Within HSE06 on r2SCAN geometries, an O atom (bonded to 1 In, 1 Ga and 1 Zn; to 2 In, 1 Ga and 1 Zn without the defect; 2.78 Å from the defect) at an O vacancy (charge +2; the missing O was bonded to 1 In, 1 Ga and 1 Zn; nearest metals Zn at 2.1 Å, Ga at 2.7 Å, In at 2.9 Å, Zn at 3.4 Å and Ga at 3.5 Å) in amorphous InGaZnO_x (In/Ga/Zn molar ratio 1/2/1) (remark: such values missed their lab check; a learned potential made the glass; includes a lasting rearrangement of the glass) is found to have a ¹⁷O quadrupolar coupling constant C_Q of -3.01 MHz.
An O atom (neighbours Ga at 1.92 Å (which has 4 O), Zn at 2.03 Å (4 O), Zn at 2.07 Å (3 O), In at 2.12 Å (5 O); 2.48 Å from the defect) at an O vacancy (charge 0; the missing O was bonded to 2 In and 1 Zn; nearest metals Zn at 1.7 Å, In at 1.9 Å, In at 2.4 Å, Zn at 2.9 Å and Zn at 3.1 Å) in a-InGaZnO4 model prepared by cooling at 270 K/ps was studied in LAK on r2SCAN geometries (remark: such values missed their lab check; a learned potential made the glass), where its ¹⁷O quadrupolar coupling constant C_Q equals -2.52 MHz and its EFG tensor asymmetry equals 0.59.
Within rev-vdW-DF2//r2SCAN+rVV10, bis(cyclopentadienyl)dihydridomolybdenum adsorbed on Co(0001) (clean surface) (0.84 nm² periodic slab model) (remark: this method missed its lab check on desorption; crowded by its periodic images; the adsorbed molecule has a nearly broken bond) is found to have an energy of molecular adsorption, with negative values meaning bound of -2.06 eV.
the reactant complex of the gas-phase abstraction Al(CH3CH(CH3)O)(CH3)2 + OH → Al(CH3CH(CH3)O)(CH2)(CH3) + H2O (spin multiplicity 2) was studied in ωB97X-D3(BJ), where its entropy relative to the separated reactants at 298 K and 1 bar equals -142.5 J/(mol K), its Al–O distance for the extra bond between the two reactants equals 1.72 angstrom, its Mayer bond index of the additional Al–O bond joining the two reactants equals 1.17, its total Hirshfeld charge of the reactant 1 fragment equals 0.26 e and its excess of spin-up over spin-down electrons on the first reactant's atoms equals 0.98.